First-principles data

- K4Li2AlGaP4 [No. 23], (001) plane strained biaxially by +0.75%: PBEsol average electron effective mass 0.66 m₀